Computed values

DFT (r2SCAN) predicts that Bi3LuO6 in R-3 has a shear modulus μ of 35 GPa and a Young modulus of 87 GPa.

r²SCAN+rVV10 predicts that CuMg2Se6 in P-3 has a shear modulus μ of 26 GPa and a Young modulus of 69 GPa.

r²SCAN+U predicts that Cr4MnCoO8 in F-43m has a shear modulus μ of 76 GPa and a Young modulus of 201 GPa.

DFT (r2SCAN) predicts that V2Ta6LaSr7O24 in R3 has a shear modulus μ of 72 GPa and a Young modulus of 190 GPa.

r²SCAN+rVV10 gives Zr3OS5 in Cm a shear modulus μ of 24 GPa and a Young modulus of 59 GPa.

r²SCAN+rVV10 predicts that Mn2KHTe2 in P4/mmm has a shear modulus μ of 21 GPa and a Young modulus of 52 GPa.

r²SCAN+U gives La2Cu2O5 in C2/c a shear modulus μ of 64 GPa.

DFT (r2SCAN) gives MgSb2Se4 in R-3m a shear modulus μ of 16 GPa and a Young modulus of 40 GPa.